Calculated properties

crystal  case  method  remark  result
isolated slab with 4 metal-atom layers built from bulk ferroelectric Pca21 Hf0.5Zr0.5O2 in the (001) orientation  polar axis [001], Hf planes alternating with Zr planes, 1×2 cell, 1 × (O²⁻ adsorbed on the + face, O²⁻ removed from the − face) per 53 Å² cell  r2SCAN+rVV10  not checked against measurements; it may have no barrier to the lower form; only metastable  d_1,2 (cation layers numbered from the P+ surface) 2.487 Å; d_2,3 (cation layers numbered from the P+ surface) 2.574 Å; d_3,4 (cation layers numbered from the P+ surface) 2.461 Å
a free-standing (011) film of 8 cation layers cut from polar orthorhombic (Pca21) HfO2  polar axis c, at +3% biaxial strain, bare, faces named by its polarization as cut  r2SCAN+rVV10  not checked against measurements; the film left that phase as it relaxed, and what it became depends on the search  d_1,2 (cation layers numbered from the P+ surface) 1.033 Å; d_2,3 (cation layers numbered from the P+ surface) 2.519 Å; d_3,4 (cation layers numbered from the P+ surface) 1.161 Å; d_4,5 (cation layers numbered from the P+ surface) 2.438 Å; d_5,6 (cation layers numbered from the P+ surface) 1.161 Å; d_6,7 (cation layers numbered from the P+ surface) 2.518 Å
free-standing (100) slab of antipolar orthorhombic (Pbca) ZrO2 with 6 cation layers  indices based on a 10.1 × 5.3 × 5.1 Å unit cell, 2×1 in-plane supercell, no adsorbates  r2SCAN+rVV10  not checked against measurements  cation sublattice layer spacing L1–L2 (L1 at the surface, both faces averaged) 2.391 Å; cation sublattice layer spacing L2–L3 (L1 at the surface, both faces averaged) 2.710 Å; cation sublattice layer spacing L3–L4 (L1 at the surface, both faces averaged) 2.330 Å